## Ge(110) surface with each topmost Ge atom bonded to one H atom, etch step (*Ge)(*GeH)2GeH + N2O(g) → (*GeH)2GeH-O-*Ge + N2(g) (N2O inserting O into the Ge-Ge back bond), periodic slab with a lateral area of 1.36 nm²
r2SCAN+rVV10 results
minimum of the two new Ge-O bond lengths in the product: 1.78 Å
new Ge–O bond length in the final state, longer of the two: 1.80 Å